[HISS] As vacancy near where Al₂O₃ meets the cation-terminated (001) face of In₀.₅Ga₀.₅As, (2 Ga, 2 In)-coordinated site in In₀.₅Ga₀.₅As, d = 1.9 Å from interface 2, lower cation-terminated (001) face in contact with Al₂O₃ (remark: one site in one model; one charge is only metastable; includes a wider rearrangement of the stack; the defect moves or rebonds away from this site; the same calculation in HSE06 missed its lab check): transition level above valence band of In0.5Ga0.5As (+2/+1) = -0.06 eV